Simulation summary

transition-state theory on rev-vdW-DF2//r2SCAN+rVV10 run on OH-covered a-SiO2 with 4.1 OH nm⁻², reaction O-H* + SiH2I2 → O-SiH2I* + HI (first ligand exchange), 1.45 nm² surface cell (remark: r2SCAN+rVV10 missed its lab check on barriers; one patch of a glass that a learned potential made) finished: log10(k/s⁻¹) from the adsorbed state at 300 °C = 3.6, log10(k/s⁻¹) from the adsorbed state at 400 °C = 4.8
transition-state theory on HSE06-D3(BJ)//r2SCAN+rVV10 run on otherwise bare Si(001)-(2×1), reaction SiH3* → SiH2* + H* (decomposition of an adsorbed fragment; the group's H moves to a surface Si atom that is three or more bonds from its site, and its Si atom bonds to a surface Si atom that is two bonds from its site) at the two atoms of one dimer (Ge-SiH3 and Ge-H), 2.36 nm² surface cell (remark: r2SCAN+rVV10 missed its lab check on barriers; a bare dimer is flat rather than buckled in some state; a lower path may exist; a spin crossing wasn't calculated) finished: base-10 logarithm of the barrier-crossing rate constant in s⁻¹ at 400 °C = 5.9, base-10 logarithm of the barrier-crossing rate constant in s⁻¹ at 600 °C = 7.4, base-10 logarithm of the barrier-crossing rate constant in s⁻¹ at 800 °C = 8.4, base-10 logarithm of the barrier-crossing rate constant in s⁻¹ at 1000 °C = 9.1
transition-state theory on r2SCAN+rVV10 run on slab of Si(110) whose top-layer atoms are each capped with one H, etch step (*Si)(*SiH)2Si(OH) + H2O(g) + NH3(g) → (*Si)(*SiH)Si(OH)2 + *SiH2 + NH3(g) (H2O breaking the Si-Si chain bond, with NH3 as the proton's relay), 1.25 nm² surface cell (remark: this method missed its lab check on barriers) finished: log10(k/s⁻¹) for barrier crossing from the adsorbed state at 25 °C = -24.8, log10(k/s⁻¹) for barrier crossing from the adsorbed state at 250 °C = -9.5, log10(k/s⁻¹) for barrier crossing from the adsorbed state at 600 °C = -1.4